Simulation summary

When Ir diffusion via vacancies in TaN [P-6m2] (replacing nitrogen, with a nitrogen-site vacancy as its partner) is calculated with PBEsol on r2SCAN geometries (remark: not checked against measurements; activation energies built on it missed their lab check), the Em in the (001) plane is 3.71 eV, the upper bound on the 3D migration barrier is 4.37 eV and the energy of the highest solute–vacancy exchange transition state above the lowest-energy solute–vacancy pair is 3.71 eV.
We ran PBEsol on HSE06 geometries on substitutional Cl on the O site complexed with an interstitial H atom in monoclinic ZrO2 [P21/c] (charge -1, spin 1/2, on the O site with 3 Zr at a mean 2.09 Å, about C1 symmetry, nucleus: Zr with 6 O at 2.12 to 2.30 Å and 1 Cl at 2.47 Å, with the most spin) (remark: not checked against measurements) and found that its e²qQ/h (⁹¹Zr) is -23.8 MHz.
When near-interface Ga vacancy in a pseudomorphic Al0.25Ga0.75N/GaN(0001) heterostructure (1.0 Å into the GaN from interface 1 (Ga-face (0001) GaN against Al0.25Ga0.75N), site bonded to 4 N) is calculated with HSE06 hybrid DFT (remark: one site in one model), the M_tot (spin) for charge state -3 is 0.00 μ_B and the minimum nitrogen–nitrogen separation across the vacancy in the -3 charge state is 3.49 Å.
We ran optB86b-vdW on a bilayer of MoSiGeN4 (N-Ge-N-Mo-N-Si-N from the bottom) on WSi2N4 in AbBcBbA CbBaBbC stacking (anion positions in capital letters, lowest plane first, strained to remove the lattice mismatch) (remark: not checked against measurements) and found that its VB edge position relative to E_vac on the upper side is -4.697 eV and its CBM energy referenced to the top-surface vacuum level is -3.910 eV.
When atomic Ir adsorbed on Si-terminated IrSi(011) (axes b < a < c) precovered with 16.5 Si per nm² (surface cell area 1.57 nm²) is calculated with RPBE//rev-vdW-DF2 (remark: the same calculation in rev-vdW-DF2 missed its lab check on clean surfaces; the surface itself rearranges), the formation energy relative to the Ir bulk phase is -1.17 eV and the coverage-induced change in adsorption energy from the clean surface (positive if weaker) is -2.25 eV.
When a loss peak (mostly the O-H stretch of OH bonded to three Mo) in the infrared difference spectrum (after less before, reacting groups only, field normal to the surface, 20 cm-1 line width) of the step OH* → O* + H* (earlier: OH is adsorbed alone) on clean Mo(110) surface (cell area 1.1 nm²) is calculated with r2SCAN+rVV10 (remark: such values missed their lab check in r2SCAN+rVV10; the product may have lower forms), the harmonic frequency ω is 3749 1/cm.
We ran HSE06-D3(BJ)//r2SCAN+rVV10 on the reaction O-Ta(NMe2)4* + O → O-Ta(NMe2)3(NMeCH2)* + OH (hydrogen abstraction by a radical; following O-H* + Ta(NMe2)5 → O-Ta(NMe2)4* + HNMe2; the grafted Ta is bonded to one O of the surface) on hydroxylated (101) surface of α-cristobalite SiO2, 4.9 OH nm⁻², all single silanols (1.63 nm² surface cell) (remark: not checked against measurements; other bonds change too) and found that its reaction energy after desorption of the gaseous product, relative to the separated reactants is -0.87 eV.
When the reaction Ru(acac)2(CO)2* → Ru(acac)2(CO)* + CO* on Ru(10-15) precovered with 1.2 acac per nm² (1.69 nm² cell, acac: acetylacetonate) is calculated with harmonic transition-state theory on rev-vdW-DF2 (remark: this method missed its lab check on clean surfaces' barriers; may be too fast, as any rise to the separated fragments isn't counted), the log10 of the rate constant of the forward reaction in s⁻¹ at 200 °C is 8.2, the log10 of the rate constant of the forward reaction in s⁻¹ at 300 °C is 9.2 and the log10 of the rate constant of the forward reaction in s⁻¹ at 400 °C is 9.8.
We ran ωB97M-V//ωB97X-D3(BJ) on the homogeneous gas-phase protolytic reaction between Nb(CH3)3Cl2 and CH3OH producing Nb(CH3O)(CH3)3Cl and HCl (remark: this method missed its lab check on transition metals' reaction enthalpies) and found that its molar reaction enthalpy ΔrH at T = 298 K is -13.8 kJ/mol, its ΔGr at 1 bar and 100 °C is -10.9 kJ/mol, its ΔGr at 1 bar and 200 °C is -10.0 kJ/mol, its ΔGr at 1 bar and 300 °C is -9.1 kJ/mol and its ΔGr at 1 bar and 400 °C is -8.3 kJ/mol.
We ran r2SCAN meta-GGA on a freestanding 1.94-nm-diameter nanowire oriented along the [110] direction of CoSi2 [Fm-3m] (89 atoms per unit cell, composition Co30Si59) and found that its average change in bond distances from the unrelaxed bulk cut to the optimized geometry is -0.7 % and its greatest width of the nanowire between atomic centres is 18.7 Å.
We ran rev-vdW-DF2 on r2SCAN+rVV10 geometries on the reaction Si-H + HBr → Si-Br + H2 of one molecule with one Si-H bond in Si-rich hydrogenated amorphous silicon nitride (a-SiN:H, 13 at.% H, Si52N56H16 supercell) (cleavage of one typical 1.49 Å bond between the attacked Si (bonded to 2 H, 2 N) and H (bonded to 1 Si)) (remark: the same calculation in r2SCAN+rVV10 missed its lab check on reaction energies; the glass is a bond-switching model) and found that its reaction energy (relative to the gas-phase molecule and pristine glass, by-product in the gas phase, negative if exothermic) is -0.41 eV.
We ran LAK on r2SCAN geometries on an O atom (of a hydroxyl; neighbours Ga at 2.01 Å (which has 5 O), In at 2.20 Å (6 O); H at 0.973 Å; 0.97 Å from the defect) at interstitial H (charge -1; as a hydroxyl; nearest metals Ga at 2.4 Å, Ga at 2.6 Å, In at 2.7 Å, Ga at 2.9 Å and In at 2.9 Å) in amorphous In-Ga oxide (In:Ga = 1:2) (remark: such values missed their lab check; a learned potential made the glass; metals trap two of the electrons, and in HSE06 such forms are almost never as stable as charge +1; includes a lasting rearrangement of the glass) and found that its oxygen-17 quadrupolar coupling C_Q is -7.10 MHz and its η (EFG) is 0.28.